Crystal	Space group	Case	Method	Lowest optical phonon at the zone centre (negative if imaginary) [cm⁻¹]
orthorhombic MgTa₂Se₆	Imm2	-	MACE-MPA-0 (machine-learned potential)	28.75
full-Heusler NbFe₂Al	-	ε_biax = -2% in the (110) plane	r2SCAN meta-GGA	249.8